Computed values

* CaPb2Br6 (R-3m): r2SCAN shifted to the HSE06 gap + spin-orbit coupling ordinary refractive index at 589 nm 2.26, refractive index along the c axis at 589 nm 2.18
* monoclinic Cl4NpO2Tl2 (C2/m): r2SCAN+U Np 5f electron count per atom (filled states) 3.8, occupied Np 5f band center relative to the valence band maximum -1.59 eV, O 2p electron count per atom (filled states) 4.3, occupied O 2p band center relative to the valence band maximum -2.93 eV, Cl 3p electron count per atom (filled states) 5.3, occupied Cl 3p band center relative to the valence band maximum -1.38 eV
* trigonal BiF6LiRb (P-31c): DFT (r2SCAN) zz component of the F electric-field-gradient tensor in its principal axis system 10.8 ×10²¹ V/m², asymmetry parameter η of the F EFG tensor 0.12
* rhombohedral SeSi3Te3Y8 (R-3m): r2SCAN+rVV10 imaginary part of the dielectric constant due to interband transitions at 0.5 eV 38, imaginary part of the dielectric constant due to interband transitions at 0.75 eV 13, imaginary part of the dielectric constant due to interband transitions at 1 eV 11, imaginary part of the dielectric constant due to interband transitions at 1.25 eV 9.4, imaginary part of the dielectric constant due to interband transitions at 1.5 eV 11, imaginary part of the dielectric constant due to interband transitions at 2 eV 12
* orthorhombic Au10CaZn2 (Fmmm): DFT (r2SCAN) imaginary part of the dielectric constant due to interband transitions at 3 eV 6.5, imaginary part of the dielectric constant due to interband transitions at 5 eV 5.2
* hexagonal O7P2Si (P63/m): DFT (r2SCAN) calculated bandgap 6.99 eV
* Ni5Pt6Sn (Immm): DFT (r2SCAN) E_f -0.18 eV per atom
* TlCu3S3 (Pm-3n): DFT (r2SCAN) average Bader volume of Tl 28.1 Å3, average Bader volume of Cu 12.8 Å3, average Bader volume of S 22.3 Å3
* tetragonal PRh2SnSr (P4/nmm): DFT (r2SCAN) maximum ρλ over the transport axes 27.5 ×10⁻¹⁶ Ω m²
* orthorhombic Au4Sc3Sn4 (Immm): DFT (r2SCAN) imaginary part of the dielectric constant due to interband transitions at 3 eV 18, imaginary part of the dielectric constant due to interband transitions at 5 eV 6.7
* triclinic Cu4Pt7 (P1): DFT (r2SCAN) cell volume per atom 14.1 Å³ per atom
* orthorhombic CoCuHfNi (Pmmm): DFT (r2SCAN) calculated electronic band gap E_g with SOC included 0.00 eV
* rhombohedral LiO6Sr3Tc (R-3c): DFT (r2SCAN) average Bader volume of Li 3.5 Å3, average Bader volume of Sr 16.3 Å3, average Bader volume of Tc 9.4 Å3, average Bader volume of O 14.7 Å3
* rhombohedral GeI2Lu2 (R-3m): r2SCAN + spin-orbit coupling valence-band spin splitting 0.00 meV, coefficient α of the SOC-induced valence-band spin splitting 0.00 eV Å, energy separation of the spin-split conduction bands 0.00 meV, coefficient α of the linear-in-k spin splitting in the conduction band 0.00 eV Å
* orthorhombic Au2FrK (Amm2): DFT (r2SCAN) effective hole mass along the crystallographic c axis 0.32 m0, effective hole mass parallel to b 0.59 m0, hole eff. mass (a direction) 0.78 m0
* orthorhombic Cu2InSn (Pmm2): DFT (r2SCAN) Cu–Cu nearest-neighbor distance 2.64 Å, distance between the nearest copper and tin atoms 2.66 Å, distance between the nearest copper and indium atoms 2.73 Å